First-principles data

According to r2SCAN, Al6PSb5 in Pmmm (at 6 GPa) has a d_max from P to its first coordination shell of 2.569 Å and a volume change of -8.000 %.